First-principles data

Formula, Space group, Case, Method, Remark, Result
LuVO4, C2/c, "Y substituting for V, 1 in 4", AM05, -, computed gap between filled and empty levels 0.389 eV
cadmium arsenide (CdAs₂), I4₁22, "Cd-site Ir (Ir_Cd), 1 in 8", optPBE-vdW, -, computed gap between filled and empty levels 0.000 eV
Ge₂MgSb₇Te₁₄, Cm, far pair, MS0, -, computed gap between filled and empty levels 0.000 eV
BaUSi₂O₈, Cmcm, "neutral Si self-interstitial (Siᵢ), 24-atom cell", DD-r²SCANH, -, computed gap between filled and empty levels 2.935 eV
Cu₂HgSiSTe₃, Cm, "Te-site As (As_Te) (site 1 of 2), 1 in 12", PBEsol, -, computed gap between filled and empty levels 0.000 eV
tetragonal BaCu₂S₂, -, "Ba-site Sr (Sr_Ba), 1 in 5", mBJ, -, computed gap between filled and empty levels 1.250 eV
chalcopyrite ZnSnAs₂, -, "Zn-site Ge (Ge_Zn), 1 in 8", r²SCAN+rVV10, -, computed gap between filled and empty levels 0.000 eV
ordered Sn₀.₀₆₂₅Ge₀.₇₅Si₀.₁₈₇₅, Pm, "Ge-site P (P_Ge) (site 9 of 12), 1 in 24", r²SCAN, -, computed gap between filled and empty levels 0.000 eV
In₅GaP₂As₄, P3m1, "Ga-site Cd (Cd_Ga), 1 in 4", vdW-DF2, -, computed gap between filled and empty levels 0.000 eV
double perovskite Cs₂NaBiCl₆, -, "Cl-site Se (Se_Cl), 1 in 18", HISS, doubtful: the cell's symmetry or starting geometry may have kept it from a lower structure, computed gap between filled and empty levels 0.000 eV
Bi₂Se₃O₁₀, C2/c, "Se-site Sb (Sb_Se) (3-fold site), 1 in 6", HSE06, -, computed gap between filled and empty levels 1.374 eV; net spin moment of the cell 1 μB; largest spin moment on one atom 0.165 μB
Cu₃P₂O₈, R3, "neutral H at an interstitial site (Hᵢ), 26-atom cell", HSE06, not the ground state, computed gap between filled and empty levels 0.000 eV; net spin moment of the cell 5 μB; largest spin moment on one atom 0.756 μB
TlSe-type InGaTe2, I4/mcm, -, r²SCAN+SOC, -, computed gap between filled and empty levels 0.052 eV
Zr₃GeO₈, Fmm2, "O-site P (P_O) (3-fold site), 1 in 16", TASK, -, computed gap between filled and empty levels 1.077 eV
rubidium strontium tin selenide (Rb₂SrSn₂Se₄), C2/m, "Se-site P (P_Se) (7-fold site), 1 in 12", HSE06, -, computed gap between filled and empty levels 0.000 eV
SnGeSi₄, P3m1, "Sn-site Ga (Ga_Sn) (next to 1 Ge and 3 Si), 1 in 6", PBEsol, -, computed gap between filled and empty levels 0.000 eV
hexagonal Y₂O₃, P-3m1, "Y-site Mo (Mo_Y), 1 in 12", PBEsol, -, computed gap between filled and empty levels 1.425 eV
orthorhombic CaGe₂O₅, -, "O-site C (C_O) (site 3 of 4), 1 in 20", optB86b-vdW, -, computed gap between filled and empty levels 0.621 eV
cadmium sulfide (CdS), Cm, "Cd-site In (In_Cd) (site 6 of 6), 1 in 18", HSE06, -, computed gap between filled and empty levels 0.000 eV
HfS3, P21/m, "Bi substituting for Hf, 1 in 8", rVV10, doubtful, computed gap between filled and empty levels 0.000 eV
C40 WSi₂, -, "Si-site Tl (Tl_Si), 1 in 18", LDA, -, computed gap between filled and empty levels 0.000 eV
monoclinic ZnAs₂, -, "Zn-site Sb (Sb_Zn) (site 2 of 2), 1 in 8", r²SCAN, -, computed gap between filled and empty levels 0.000 eV
ordered WSe₁.₅Te₀.₅, P-6m2, "neutral W vacancy (V_W) (site 3 of 3), 36-atom cell", vdW-DF2, "doubtful: the moment doesn't fit the electron count, so bands are partly filled on this k-mesh", computed gap between filled and empty levels 0.000 eV
WMo₃S₂Te₆, Cm, "neutral Te vacancy (V_Te) (site 5 of 6), 24-atom cell", HSE06, -, computed gap between filled and empty levels 0.000 eV
As₅Te₇I, P1, "As-site Se (Se_As) (site 1 of 5), 1 in 10", HSE06+D3(BJ), -, computed gap between filled and empty levels 0.000 eV
In4Al2NP5, Pm, "neutral P interstitial, 24-atom cell", LDA, -, computed gap between filled and empty levels 0.000 eV
GaAl₂B₂N₅, Imm2, "Ga-site Si (Si_Ga), 1 in 5", HSE06, -, computed gap between filled and empty levels 0.000 eV
stannite Cu₂ZnGeSe₄, I-42m, "Cu-site Pt (Pt_Cu), 1 in 8", HSE06, -, computed gap between filled and empty levels 0.000 eV
WSSe, P-6m2, "S-site N (N_S), 1 in 8", TASK, -, computed gap between filled and empty levels 0.000 eV
InAl₃AsSb₃, Pm, "neutral In vacancy (V_In), 32-atom cell", optB88-vdW, -, computed gap between filled and empty levels 0.000 eV
Zr3RuZn2, P-3m1, -, vdW-DF3-opt2, -, computed gap between filled and empty levels 0.000 eV
Pb₆SnSSe₆, Cm, "neutral Pb vacancy (V_Pb) (site 4 of 6), 42-atom cell", PBEsol, -, computed gap between filled and empty levels 0.000 eV